At the PBEsol ΔSCF on r2SCAN geometries level, a Hf atom (bonded to 6 O at 2.00 to 2.34 Å and 1 Cl at 2.62 Å; bonded to the added Cl; 2.9 Å into the orthorhombic Hf0.5Zr0.5O2 from the electrode's outer plane that the polarization points towards) at interstitial Cl (1.5 Å into the orthorhombic Hf0.5Zr0.5O2 from the electrode's outer plane that the polarization points towards) in a stack of orthorhombic-phase Hf0.5Zr0.5O2 with TiN(111) top and bottom electrodes and 5.6 O atoms added per nm² (remark: atoms' shifts narrowly missed their lab check; one small model of the interface; the oxide has a head-to-head domain wall; includes a wider rearrangement of the stack; atoms move off their sites; a final state screened by an electron from the metal, up to 1 eV under the poorly screened one; the oxide's binding energies are probably too high) shows a ΔBE (Hf 4f, Fermi-referenced solid minus vacuum-referenced HfF4 gas) of -8.26 eV. According to r2SCAN-D4//ωB97X-D3(BJ), the gas-phase dissociative ionization e⁻ + Se(NMe2)(OH) → Se(OH) + NMe2⁺ (rearranged) + 2 e⁻ (remark: not checked against measurements) has a 0 K thermochemical threshold energy of 8.06 eV.